crystal & space group & system & functional & volume per atom [A^3/atom] \\
\hline
tetragonal hafnium zirconium nitride (HfZrN$_2$) & No. 123 & (001) biaxial strain, ε = +2.4% & PBEsol & 12 \\
monoclinic In$_2$Al$_2$P$_3$Sb & No. 6 & - & r²SCAN+rVV10 & 25 \\
normal spinel Mg$_2$TiO$_4$ & - & - & PBEsol & 11 \\
tetragonal In$_2$PAs & No. 115 & - & PET-MAD-S 1.6 (machine-learned potential) & 27 \\